Calculated properties

AgCuZn2 (space group I-4m2) / PBEsol / density of electronic states g(E) within roughly 0.2 eV on either side of the Fermi level 0.230 states/eV per atom / ⟨v$_{F}$⟩ 12.01 10⁵ m/s / isotropic shear modulus μ (Hill approximation) 26.96 GPa / VRH-averaged elastic modulus E 75.38 GPa / c$_{11}$ 142.4 GPa / c$_{12}$ 139.9 GPa
In$_{4}$SbTe$_{3}$(100) surface (space group I4/mmm), 12.3 Å thick film / PBEsol / density of electronic states g(E) within roughly 0.2 eV on either side of the Fermi level 0.371 states/eV per atom
In$_{8}$Co(10-10) surface (space group P-62m), 6.7 Å thick film / PBEsol (remark: doubtful) / density of electronic states g(E) within roughly 0.2 eV on either side of the Fermi level 0.657 states/eV per atom
InGeTe$_{3}$ (space group P2$_{1}$/m) / vdW-DF3-opt1 / density of electronic states g(E) within roughly 0.2 eV on either side of the Fermi level 0.450 states/eV per atom
tetragonal FeSi$_{2}$(101) surface, 11.9 Å thick film / HSE06 / density of electronic states g(E) within roughly 0.2 eV on either side of the Fermi level 0.137 states/eV per atom
Cr$_{2}$Ti$_{2}$C$_{3}$ (space group C2/m) / r²SCAN (remark: doubtful: the cells may be in different spin or electronic states, so their differences needn't come from the stated change) / density of electronic states g(E) within roughly 0.2 eV on either side of the Fermi level 0.646 states/eV per atom
W$_{3}$B(010) surface (space group Cmcm), 9.2 Å thick film / r²SCAN / density of electronic states g(E) within roughly 0.2 eV on either side of the Fermi level 0.606 states/eV per atom
GaPd$_{2}$Mg (space group Fm-3m) / r²SCAN / density of electronic states g(E) within roughly 0.2 eV on either side of the Fermi level 0.375 states/eV per atom / ⟨v$_{F}$⟩ 9.139 10⁵ m/s
Ga$_{2}$Y$_{4}$O(100) surface (space group I4/mmm), 6.7 Å thick film / PBEsol / density of electronic states g(E) within roughly 0.2 eV on either side of the Fermi level 0.995 states/eV per atom
Ga$_{2}$Cu$_{3}$Pd$_{4}$(10-10) surface (space group P-3m1), 3.6 Å thick film / PBEsol (remark: doubtful) / density of electronic states g(E) within roughly 0.2 eV on either side of the Fermi level 0.282 states/eV per atom
CuCa$_{2}$O$_{3}$(100) surface (space group Immm), 9.7 Å thick film / HSE06 / density of electronic states g(E) within roughly 0.2 eV on either side of the Fermi level 0.176 states/eV per atom
In$_{2}$Pt, (101)-cut slab, around 11 angstroms thick, outermost indium swapped out for cadmium / PBEsol / density of electronic states g(E) within roughly 0.2 eV on either side of the Fermi level 0.495 states/eV per atom